r2SCAN+D3(BJ)+SOC predicts that Sc3ZrCu2 (P4/mmm) (+2.4% biaxial strain in the (001) plane) (remark: doubtful) has a strain energy per atom of 10.13 meV per atom.
PBEsol gives HgZn4Se2Te3 (#160) (+2.4% uniaxial strain parallel to [11-20]) a strain energy per atom of 2.510 meV per atom and a tension-positive uniaxial stress of 1.289 GPa.
PET-OMAD-S (machine-learned potential) gives Ti3Ir2Pt (#123) (biaxially strained by +1.2% in the (001) plane) a strain energy per atom of 3.834 meV per atom and an average in-plane stress (tensile positive) of 3.340 GPa.
r2SCAN predicts that Ac2YTl3Te6 (#12) (biaxially strained by +1% in the (010) plane) has a strain energy per atom of 1.348 meV per atom and an average in-plane stress (tensile positive) of 0.547 GPa.